Calculations on a lone Ta adatom at a square-microfaceted A step on Pd(111) with transition-state theory on PBEsol (remark: the same calculation in r2SCAN+rVV10 missed its lab check on barriers; the adatom is metastable, as it's lower once it enters or rearranges the surface) yield a rate per path of hopping along the step's foot (25 °C) of 0.0063 s⁻¹, a rate per path of hopping along the step's foot (100 °C) of 5.7 s⁻¹, a rate per path of hopping along the step's foot (250 °C) of 13000 s⁻¹ and a rate per path of hopping along the step's foot (400 °C) of 970000 s⁻¹.
Calculations on one impact of a neutral 25 eV Ar atom on Si(100)(2×1)-Cl, one Cl per dimer atom, with F substituted for Cl at 3.4 nm⁻² (incident along the normal, on a line that passes 1.55 Å from F 1.5 Å above the top and 1.89 Å from Si at the top, slab at 0 K, depths below the host's highest atom, negative above it) with r²SCAN molecular dynamics (remark: one trajectory, not a mean) yield a gain in potential energy (at 1.2 fs) of -0.02 eV, a gain in potential energy (at 7.1 fs) of 0.05 eV, a gain in potential energy (at 13 fs) of 0.60 eV, a gain in potential energy (at 19 fs) of 2.51 eV, a gain in potential energy (at 25.2 fs) of 3.75 eV and a gain in potential energy (at 31.8 fs) of 2.36 eV.